{"compound": "NiAuSn6", "space_group": "R-3", "system": "(10-10) surface, 5.5 Å film", "method": "HSE06", "remark": "doubtful: it includes the strain energy of another functional's geometry", "surface energy [J m⁻²]": 0.42}
{"compound": "CrB-type YGe (110) surface", "system": "d_slab = 3.9 Å", "method": "HSE06", "remark": "doubtful: it includes the strain energy of another functional's geometry", "surface energy [J m⁻²]": 1.66}
{"compound": "monoclinic V-W-Cr compound V3WCr (110) surface", "space_group": "C2/m, No. 12", "system": "d_slab = 8.7 Å", "method": "SG4", "remark": "doubtful: it includes the strain energy of another functional's geometry", "surface energy [J m⁻²]": 3.36}
{"compound": "tetragonal barium palladium copper antimonide (BaPdCuSb2)", "space_group": "P4/nmm, No. 129", "system": "(100) surface plane, d_slab = 4.7 Å", "method": "r²SCAN+SOC", "surface energy [J m⁻²]": 0.63}
{"compound": "hexagonal zirconium nickel germanide (ZrNi3Ge2)", "space_group": "P63/mmc, No. 194", "system": "(10-10) surface plane, d_slab = 3.4 Å", "method": "MACE-MPA-0 (machine-learned potential)", "surface energy [J m⁻²]": 1.55}
{"compound": "CsCO3", "space_group": "R-3c", "system": "(11-20) surface, 5.9 Å film", "method": "PBEsol+D3", "remark": "doubtful: it includes the strain energy of another functional's geometry", "surface energy [J m⁻²]": 0.24}
{"compound": "orthorhombic Au-Ag-Zn compound AuAg5Zn6 (010) surface", "space_group": "Cmmm, No. 65", "system": "d_slab = 19.7 Å", "method": "vdW-DF2", "remark": "doubtful: it includes the strain energy of another functional's geometry", "surface energy [J m⁻²]": 0.34}
{"compound": "tetragonal ordered Mg0.4Zn0.6S (100) surface", "space_group": "I-4m2, No. 119", "system": "d_slab = 3.9 Å", "method": "r²SCAN", "surface energy [J m⁻²]": 0.49}
{"compound": "tetragonal rubidium magnesium silver telluride (RbMgAgTe2)", "space_group": "I-4m2, No. 119", "system": "(100) surface plane, d_slab = 6.7 Å", "method": "LDA", "remark": "doubtful: it includes the strain energy of another functional's geometry", "surface energy [J m⁻²]": 0.51}
{"compound": "tetragonal lanthanum gold oxide (LaAuO)", "space_group": "P4/nmm, No. 129", "system": "(101) surface plane, d_slab = 3.5 Å", "method": "MS-PBEl", "remark": "doubtful: it includes the strain energy of another functional's geometry", "surface energy [J m⁻²]": 0.55}
{"compound": "monoclinic strontium tin sulfide (SrSnS2)", "space_group": "P21/m, No. 11", "system": "(100) surface plane, d_slab = 12.6 Å", "method": "SevenNet-l3i5 (machine-learned potential)", "surface energy [J m⁻²]": 0.37}
{"compound": "YScSe2", "space_group": "P-3m1", "system": "(11-20) surface, 9.5 Å film", "method": "HISS", "remark": "doubtful: it includes the strain energy of another functional's geometry", "surface energy [J m⁻²]": 0.98}
{"compound": "trigonal Ba-La-Co compound BaLa2Co (11-20) surface", "space_group": "P-3m1, No. 164", "system": "d_slab = 4.1 Å", "method": "r²SCAN", "surface energy [J m⁻²]": 0.68}
{"compound": "B2 CdLu (110) surface", "system": "d_slab = 15.3 Å", "method": "rev-vdW-DF2", "remark": "doubtful: it includes the strain energy of another functional's geometry", "surface energy [J m⁻²]": 1.23}
{"compound": "tetragonal Y-Zr-Zn compound YZr2Zn (110) surface", "space_group": "P4mm, No. 99", "system": "d_slab = 9.3 Å", "method": "GGA-PBEsol", "surface energy [J m⁻²]": 1.36}
{"compound": "trigonal magnesium beryllium selenide (MgBeSe2)", "space_group": "P3m1, No. 156", "system": "(11-20) surface plane, d_slab = 11.6 Å", "method": "GGA-PBEsol", "surface energy [J m⁻²]": 0.31}
{"compound": "orthorhombic lithium tin oxide (Li2SnO3)", "space_group": "Cmc21, No. 36", "system": "(100) surface plane, d_slab = 10.1 Å", "method": "PET-MAD-S 1.6 (machine-learned potential)", "surface energy [J m⁻²]": 0.72}
{"compound": "rhombohedral Rh-Al compound Rh3Al4 (0001) surface", "space_group": "R-3m, No. 166", "system": "d_slab = 13.4 Å", "method": "HSE12+SOC", "remark": "doubtful: it includes the strain energy of another functional's geometry", "surface energy [J m⁻²]": 1.62}
{"compound": "HfTiZnGa", "space_group": "I-4m2", "system": "(100) surface, 6.2 Å film", "method": "r²SCAN", "surface energy [J m⁻²]": 1.77}
{"compound": "monoclinic Pt-Pd-Zn compound Pt2Pd3Zn2 (100) surface", "space_group": "C2/m, No. 12", "system": "d_slab = 4.4 Å", "method": "r²SCAN", "surface energy [J m⁻²]": 1.81}
{"compound": "tetragonal holmium vanadium oxide (HoVO4)", "space_group": "I41/a, No. 88", "system": "(001) surface plane, d_slab = 11.1 Å", "method": "PET-OMat-S (machine-learned potential)", "surface energy [J m⁻²]": 0.64}
{"compound": "SrCaAg", "space_group": "C2/m", "system": "(001) surface, 21.7 Å film", "method": "r²SCAN+SOC", "surface energy [J m⁻²]": 0.57}
{"compound": "orthorhombic Sr-Ca-Ir compound Sr2CaIr (010) surface", "space_group": "Pnma, No. 62", "system": "d_slab = 14.5 Å", "method": "vdW-DF3-opt1", "remark": "doubtful: it includes the strain energy of another functional's geometry", "surface energy [J m⁻²]": 0.51}
{"compound": "rhombohedral Pd-Ni compound Pd3Ni4 (11-20) surface", "space_group": "R3m, No. 160", "system": "d_slab = 5.2 Å", "method": "MEAM (force field)", "surface energy [J m⁻²]": 1.71}
{"compound": "orthorhombic PtSi", "space_group": "Pnma", "system": "(110) surface, 4.5 Å film", "method": "r²SCAN+SOC", "remark": "doubtful: it includes the strain energy of another functional's geometry", "surface energy [J m⁻²]": 1.53}
{"compound": "rhombohedral silver zirconium chloride (Ag2ZrCl6)", "space_group": "R-3, No. 148", "system": "(0001) surface plane, d_slab = 5.8 Å", "method": "GGA-PBEsol", "surface energy [J m⁻²]": 0.02}
{"compound": "NaN3", "space_group": "R-3m", "system": "(10-10) surface, 8.4 Å film", "method": "LAK", "remark": "doubtful: it includes the strain energy of another functional's geometry", "surface energy [J m⁻²]": 0.50}
{"compound": "tetragonal Fe-Pt-Pd compound FePt4Pd (110) surface", "space_group": "P4/mmm, No. 123", "system": "d_slab = 5.8 Å", "method": "MACE-MPA-0 (machine-learned potential)", "surface energy [J m⁻²]": 2.00}
{"compound": "AlGeP", "space_group": "P3m1", "system": "(11-20) surface, 5.9 Å film", "method": "GGA-PBEsol", "surface energy [J m⁻²]": 1.03}
{"compound": "hexagonal Ca-Y-Rh-Sn compound CaYRh4Sn2 (11-20) surface", "space_group": "P-6m2, No. 187", "system": "d_slab = 6.7 Å", "method": "PET-OMat-S (machine-learned potential)", "surface energy [J m⁻²]": 1.10}
{"compound": "CoIn", "space_group": "P6/mmm", "system": "(10-11) surface, 10.4 Å film", "method": "GGA-PBEsol", "surface energy [J m⁻²]": 1.46}
{"compound": "orthorhombic tantalum tungsten oxide (TaWO4)", "space_group": "Pmn21, No. 31", "system": "(100) surface plane, d_slab = 4.1 Å", "method": "r²SCAN", "surface energy [J m⁻²]": 1.82}